Simulation summary

| compound | space group | theory | wavelength of the reflectance dip [nm] | reflectance at the local minimum of the reflection spectrum [%] |
|---|---|---|---|---|
| ScPdAuGa | F-43m | r²SCAN | 440 | 32 |
| monoclinic HfTaTe$_4$ | C2/m | r2SCAN+rVV10 | 390 | 27 |
| tetragonal Sc$_5$NS$_4$ | I4/mmm | r²SCAN | 440 | 9 |
| Mn2CrGa | P4/mmm | r²SCAN | 400 | 46 |
| orthorhombic ZrRuZn$_2$ | Pmmn | r²SCAN | 480 | 52 |
| rhombohedral Y$_8$Au$_3$Te$_4$Se | R$\bar{3}$m | r2SCAN+rVV10 | 630 | 25 |
| hexagonal Ba$_5$In$_5$Si | P$\bar{6}$m2 | r²SCAN | 480 | 49 |
| monoclinic HfTaNb$_2$C$_4$ | P2/m | r²SCAN | 470 | 31 |
| cubic ZrPdCuGa | F$\bar{4}$3m | r²SCAN | 410 | 38 |
| trigonal Ni$_5$Ga$_2$Te$_4$ | P$\bar{3}$m1 | r2SCAN+rVV10 | 510 | 47 |
| tetragonal Zr$_2$PdPtCu$_2$Al$_2$ | P$\bar{4}$m2 | r²SCAN | 420 | 37 |
| tetragonal Sr$_2$CaPt$_4$Sn$_3$ | P$\bar{4}$m2 | r²SCAN | 440 | 35 |
| tetragonal TaRh$_8$ | I4/mmm | r²SCAN | 530 | 63 |
| hexagonal NdHg$_2$ | P6/mmm | r²SCAN | 470 | 47 |
| tetragonal YMg$_4$S$_5$ | I4/mmm | r²SCAN | 650 | 7 |
| cubic gadolinium monotelluride | Fm$\bar{3}$m | r2SCAN+rVV10 | 470 | 11 |
| tetragonal LaZn$_3$Ga$_4$ | P4/mmm | r²SCAN | 610 | 60 |
| tetragonal ScFeCoSi$_2$ | I$\bar{4}$m2 | r²SCAN | 500 | 36 |
| Nb6GaSb | Pm-3 | r²SCAN | 520 | 53 |
| rhombohedral ordered Cu$_4$Se$_{1.5}$S$_{1.5}$ | R$\bar{3}$m | r²SCAN | 630 | 6 |
| cubic Ni$_4$AuSe$_8$ | F$\bar{4}$3m | r²SCAN | 390 | 41 |
| tetragonal Li$_3$Pt$_2$As | I4$_1$/amd | r²SCAN | 650 | 51 |
| Ba2Zn3Ga | Fmmm | r²SCAN | 460 | 32 |
| tetragonal SrCd$_2$Ga$_2$ | I4/mmm | r²SCAN | 660 | 44 |
| tetragonal CaCu$_2$P$_2$ | P4/nmm | r²SCAN | 570 | 30 |
| cubic ScRhPdAl | F$\bar{4}$3m | r²SCAN | 540 | 32 |
| RhIrO4 | I41md | r²SCAN | 580 | 22 |
| tetragonal Zr$_2$FeCo | P4/mmm | r²SCAN | 430 | 47 |
| rhombohedral Mg$_4$Pd$_2$CuAu | R$\bar{3}$m | r²SCAN | 550 | 63 |
| trigonal Ba$_3$LaTa$_2$O$_9$ | P$\bar{3}$m1 | r²SCAN | 690 | 3 |
| tetragonal La$_2$Ni$_4$Ge$_3$Sb | P$\bar{4}$m2 | r²SCAN | 400 | 37 |
| tetragonal Sc$_4$RuIr | P4/mmm | r²SCAN | 460 | 37 |